Calculated properties

Formula, Case, Theory, Remark, Nuclear quadrupole coupling constant C_Q of ⁷¹Ga [MHz], EFG tensor asymmetry
InGaZnO₄ quenched into the amorphous state at 270 K ps⁻¹, "Ga atom (bonded to 5 O at 1.89 to 2.09 Å), defect-free, quenched sample 4", r2SCAN, such values missed their lab check; a learned potential made the glass, 15.9, 0.62